Calculated properties

Compound & Space group & Case & Functional & Result \\
\hline
tetragonal iron disilicide & - & gallium-for-silicon substitution, sublattice concentration 1/16 & r²SCAN-L & electronic DOS in a window of about ±0.4 eV centered on the Fermi energy 0.343 states/eV per atom \\
YPt$_6$Ga & #123 & - & DFT (PBEsol) & electronic DOS in a window of about ±0.4 eV centered on the Fermi energy 0.587 states/eV per atom \\
Ba$_3$Hf$_3$AsP$_5$ & #8 & - & DFT (PBEsol) & electronic DOS in a window of about ±0.4 eV centered on the Fermi energy 0.224 states/eV per atom; G$_{VRH}$ 44.51 GPa; isotropic Young's modulus in the Voigt–Reuss–Hill (VRH) scheme 111.8 GPa; max. Γ phonon freq. (computed cell) 309.8 1/cm; enthalpy of mixing ΔH$_{mix}$ from the R$\bar{3}$m end members BaHfAs$_2$ and BaHfP$_2$ 1.397 meV/atom; VRH Poisson's ratio 0.256 \\
La2RhNiB2N2 & P-4m2 & Al substituting for B, 12.5% Al & DFT (PBEsol) & electronic DOS in a window of about ±0.4 eV centered on the Fermi energy 0.310 states/eV per atom \\